First-principles data

AgInSe2 [R3m], (11-20) surface, 6.5 Å film by MACE-MPA-0 (machine-learned potential) → E_surf 0.2 J/m²
Pb2S3Sn, thin film exposing the (100) face, approximately 8 Å thick, {110} in cubic notation, with cadmium replacing the outermost lead by HSE06 hybrid DFT → ionization potential 5.3 eV
Al2CTa3(001) [P4_132], 5.3 Å thick by MS1 (remark: doubtful: it includes the strain energy of another functional's geometry) → E_surf 2.9 J/m²
PrAlH6 [R-3m], (11-20) surface, 9.4 Å film by HSE03 → theoretical VBM–CBM gap 2.9 eV